First-principles data

Crystal	Space group	System	Method	Remark	Result	measured
Cs2AuMnBr6(100) surface	I4/mmm	d_slab = 15.4 Å	HLE16	-	maximum spin magnetic moment on a single atom 4.341 Bohr magnetons	-
orthorhombic CaVO3	Pnma	Na substitutional on vanadium, substituted fraction x = 1/8	GGA-PBEsol	doubtful: the cell isn't fully relaxed	energy of substitution 3.09 eV	-
Sr5MgIn4	-	film with its surfaces parallel to the (110) planes, ca. 9 Å thick, outermost indium exchanged for gallium	r²SCAN	-	average DOS within approximately ±0.2 eV of the Fermi level 0.811 states/eV per atom	-
ZrGe3	-	film with its surfaces parallel to the (001) planes, film thickness ~10 Å	HSE	-	workfunction 4.25 eV	-
Ag2AuIn(11-20) surface	P3m1	d_slab = 7.5 Å	r²SCAN	-	workfunction 4.26 eV	-
SrMg6La5	Immm	-	PET-MAD-S 1.6 (machine-learned potential)	-	G_H 17.03 GPa; E_Hill 43.06 GPa; ν (Hill average) 0.264; polycrystalline longitudinal sound velocity 3.653 km s⁻¹; speed of sound (shear waves, polycrystal) 2.067 km s⁻¹; Debye temperature (elastic) 215.1 K	-
ordered Hg0.375Zn0.625S	Pm	neutral vacant S site (site 2 of 8), 32-atom cell, chemical potentials of the pure elements	MACE-MPA-0+D3(BJ) (machine-learned potential)	-	formation energy 1.33 eV	-
BaFeAl3	Pm-3m	Cu substitutional on Fe, substituted fraction x = 1/7	r2SCAN+rVV10	-	average DOS within approximately ±0.4 eV of the Fermi level 0.370 states/eV per atom	-
cubic CdO2	Pa-3	neutral vacant Cd site, calculated in a cell of 24 atoms	MS1	doubtful: the moment doesn't fit the electron count, so bands are partly filled on this k-mesh	total magnetic moment per cell 1.776 Bohr magnetons; maximum spin magnetic moment on a single atom 0.126 Bohr magnetons	-
ordered CdTe0.375Se0.5S0.125	Cm	-	Stillinger-Weber (force field)	-	G_H 26.65 GPa; E_Hill 67.80 GPa; ω_max(Γ) of the simulation cell 331.3 cm^-1; enthalpy of mixing ΔH_mix from the Pmc21 end members Cd2SeS and Cd2TeSe 12.18 meV/atom; ν (Hill average) 0.272; polycrystalline longitudinal sound velocity 3.857 km s⁻¹	-
ScTeI	-	free-standing 2D crystal	GGA-PBEsol	-	E_vac − E_CBM 4.51 eV	-
Rh2PtIn	I4/mmm	Zn substitutional on In, substituted fraction x = 1/8	HSE	-	average DOS within approximately ±0.4 eV of the Fermi level 0.765 states/eV per atom	-
ordered W0.75Mo0.25Se1.75Te0.25	Pm	neutral Te antisite on the Se site (site 6 of 7), calculated in a cell of 24 atoms	r2SCAN+D3(BJ)	-	computed largest E_g near the Fermi energy 1.005 eV; computed ε(lowest unoccupied) − ε(highest occupied) 1.005 eV	-
PtFe	Pmma	-	GGA-PBEsol	-	a-axis lattice constant 4.335 Å; length of lattice vector b 2.680 Å; length of lattice vector c 4.602 Å; density 15.58 g/cc; mean nearest-neighbor separation 2.618 Å; Pt–neighbour distance averaged over the 12 closest atoms 2.670 Å	PtFe (tetraferroplatinum, tetragonal, P4/mmm): density = 15.16 g/cm³
CoVO4	Cmcm	-	GGA-PBEsol	-	computed E_g (direct) 0.478 eV	-
RaAg2SnS4	I222	(010) surface, 10.8 Å film	r²SCAN	-	surface energy 0.30 J/m^2	-